Computed values

| crystal | symmetry | case | functional | remark | calculated VBM–CBM gap [eV] | measured |
|---|---|---|---|---|---|---|
| scandium oxysulfide | P-3m1 | -4.5% [0001] uniaxial strain | hybrid DFT (HSE06) | - | 3.61 | - |
| wurtzite InSb | P63mc | +5.4% shear strain between [1-100] and [0001] | TASK | - | 0.24 | unstrained InSb (zincblende, F-43m): band gap 0.17 eV (300 K) |
| aluminum monoxycarbide | R-3m | at 12 GPa | DFT-PBEsol | - | 0.81 | - |
| CaCrMnP2 | I-4m2 | - | DFT-PBEsol | - | 0.00 | - |
| Cr3MnGa2 | P4mm | - | hybrid DFT (HSE06) | - | 0.00 | - |
| CaLaPdZn2 | C2 | - | AM05 | - | 0.00 | - |
| YNi2Cu4 | I4/mmm | - | hybrid DFT (HSE06) | - | 0.00 | - |
| Ga7As4Sb3 | R3m | - | HISS | - | 0.57 | - |
| CuNi3In4 | Im-3m | - | hybrid DFT (HSE06) | - | 0.00 | - |
| PtCu2Al | P4/mmm | - | DFT-PBEsol | - | 0.00 | - |
| Nb4W3Mo2 | P-3m1 | - | AM05 | - | 0.00 | - |
| ordered SnPtS3.5Te0.5 | Cm | +5.4% shear, axes [001] and [010] | SCAN+rVV10 | - | 0.67 | - |
| Sn3CuO4 | Amm2 | - | hybrid DFT (HSE06) | - | 0.00 | - |
| Pt3Pd | Cmmm | lattice fixed to that of Pt3Cu | HISS+SOC | - | 0.00 | - |
| Zr4SiC2P | P-6m2 | - | DFT (LDA) | - | 0.00 | - |
| eta-Mn3N2 | I4/mmm | +3% biaxial strain in the (001) plane, other dimensions held | DFT-PBEsol | - | 0.00 | - |
| Sc2CS | R3m | -1% biaxial strain parallel to (0001) | hybrid DFT (HSE06) | - | 0.86 | - |
| InGa3PAs3 | Amm2 | - | DFT (r2SCAN) | - | 0.51 | - |
| SrRhGa | P4/nmm | +0.75% biaxial strain parallel to (001) | r2SCAN+SOC | - | 0.00 | - |
| Cu4S3O | I-42m | at 2.5 GPa | hybrid DFT (HSE06) | - | 0.00 | - |
| RbK4AuAs2 | R-3m | lattice fixed to that of RbK4AuSb2 | hybrid DFT (HSE06) | - | 0.79 | - |
| Ni3TeO6-type ScSbMn2O6 | - | - | DFT (LDA) | not the ground state | 0.94 | - |
| ScMnGe | P-62m | - | hybrid DFT (HSE06) | - | 0.00 | - |
| IGZO | R3m | +1% biaxial strain parallel to (0001) | hybrid DFT (HSE06) | - | 2.95 | unstrained InGaZnO4 (phase not stated): band gap 3.4 eV |